Computed values

compound  symmetry  case  functional  remark  result
Ir(111)/NiSi(010) interface (fcc/MnP structure)  -  lower crystal first, 13:3 ratio of surface cells, max. strain 2.6%, 3° between close-packed directions of adjacent crystals  RPBE  the same calculation in r2SCAN missed its lab check; an idealized interface  work of adhesion (between the lower Ir and the upper NiSi) 3.49 J/m²
PH₃ bound to hydroxylated monoclinic ZrO₂(-111), areal density of bridging OH 4.5/nm²  -  undissociated, 0.75 molecules/nm²  r2SCAN+rVV10  -  shortest bond from adsorbate P to surface Zr 2.95 Å; largest change in P-H bond length on adsorption -0.009 Å
cyclo[CH(SiH₃)CHCHCHCH]_ads → Cp_ads + SiH₃_ads on IrSi(011) (Si termination, b < a < c)  -  -  harmonic transition-state theory on optB88-vdW//rev-vdW-DF2  the same calculation in rev-vdW-DF2 missed its lab check on barriers; a much lower path may exist; it probably has a faster way to split  log10 of the forward rate constant in s⁻¹ (200 °C) -10.8; log10 of the forward rate constant in s⁻¹ (300 °C) -6.8; log10 of the forward rate constant in s⁻¹ (400 °C) -4.0; log10 of the backward rate constant in s⁻¹ (300 °C, per site at unit coverages) -13.4; log10 of the reaction probability per collision from the gas (300 °C) -12.2
a-InGaO (In:Ga = 1:1)  -  H atom (neighbours Ga at 1.71 Å (which has 4 O), In at 1.98 Å (5 O); nearest O at 2.35 and 2.47 Å) at interstitial H (charge -1; as H on metal; nearest metals Ga at 1.7 Å, In at 2.0 Å, Ga at 3.3 Å, In at 3.3 Å and In at 3.4 Å)  HSE06 on r2SCAN geometries  such values missed their lab check, which had only other elements; a learned potential made the glass; usually not the lowest form at this charge  quadrupole coupling C_Q of ²H 0.071 MHz; field-gradient asymmetry η 0.12
ZrH₃ + H⁻ channel of DEA to gaseous ZrH₄  -  -  ωB97M-V//ωB97X-D3(BJ)  not checked against measurements  thermochemical threshold energy at 0 K 2.31 eV
V_O–F complex near the a-Al₂O₃/a-SiO₂ interface  -  in the amorphous Al₂O₃, 0.6 Å away from interface 1  HSE06  one site in one model; includes a wider rearrangement of the stack; an unsure charge correction; not checked against measurements  passivation reaction energy (negative if exothermic) exchanging atoms with F2 molecules (Fermi level at mid-gap of amorphous Al2O3) -6.04 eV; passivation reaction energy (negative if exothermic) from HF, releasing 1/2 H2 (Fermi level at mid-gap of amorphous Al2O3) -3.13 eV
Ta at the coincidence interface of Ir(111) with Ti-terminated TiN(111)  -  one solute atom per 1.02 nm², matched at 16:13 surface cells, rotated by 13.9°, TiN strained by 0.8% and 0.8%  RPBE  the same calculation in r2SCAN missed its lab check; an idealized interface, with no sites tried inside the TiN; the conductor would break within itself first  Rice-Wang change in the work of separation per solute atom (negative if embrittling) (solute on the Ir fracture surface) -0.42 eV
Ca₂MgPd₂  Immm  -  LAK  not checked against measurements  product ρλ of resistivity and mean free path (constant mean free path, along a) 12.3 ×10⁻¹⁶ Ω m²; product ρλ of resistivity and mean free path (constant mean free path, along b) 14.2 ×10⁻¹⁶ Ω m²; product ρλ of resistivity and mean free path (constant mean free path, along c) 16.8 ×10⁻¹⁶ Ω m²; product ρλ of resistivity and mean free path (constant mean free path, averaged over directions) 14.2 ×10⁻¹⁶ Ω m²
Si(111):H (1 H per top Si) + 0.9 HCl/nm²  -  recoil ejection of SiCl from the surface, SiCl with 3 Si-Si bonds to the surface given a translational kick straight out along the normal, its Si starting 2.24 Å under the highest atom, in a 1.15 nm² cell at 0 K  r²SCAN  this method missed its lab check on differences between elements' cohesive energies  frozen-atom removal energy (to take neutral SiCl far away with every atom frozen) 6.30 eV
initially clean amorphous InGaZnO₄ after adsorption of 12.0 HBr/nm²  -  removal of one surface atom as InBr3(g), surface unit cell of 1.16 nm²  r2SCAN+rVV10  not checked against measurements; a rebuilt layer, which a real surface needn't reach; an upper bound; one patch of a glass that a learned potential made  removal energy (at the easiest site found, with any ligands taken from the surface) 2.42 eV
AlN  -  Sn-on-Al substitution (Sn_Al), direction-averaged, defect charge +1, carrier-phonon scattering not included  HSE06 (partly with r2SCAN force constants) + T-matrix and Boltzmann transport  the same calculation in r2SCAN missed its lab check on dopants that give free carriers; the defect's scattering is probably a little low  threshold defect concentration (lowering the lattice thermal conductivity at 300 K by 10%) 2.7e+18 cm⁻³; threshold defect concentration (lowering the lattice thermal conductivity at 300 K by 50%) 5.6e+19 cm⁻³
amorphous Si₃N₄ with surface concentrations [F] = 4.3 nm⁻² and [NH] = 4.3 nm⁻²  -  etch step (*N)SiF3 + HF(g) → *NH + SiF4(g) (HF breaking the last Si-N back bond; once the site has reacted with 2 HF), scission of the 1.67 Å bond at the Si with starting bonds Si-F 1.57, 1.58, 1.58 Å and Si-N 1.67 Å, in-plane cell area 1.16 nm²  HSE06-D3(BJ)//r2SCAN+rVV10  not checked against measurements; its edge-sharing tetrahedra may be unusually reactive; one patch of a glass that a learned potential made; one site of one small amorphous model; the surface is metastable, as it has a lower form  reaction energy (from the separated reactants to the separated products) -0.30 eV; reaction energy (from the separated reactants to the adsorbed products, before desorption) -0.64 eV; desorption energy of the gaseous product 0.34 eV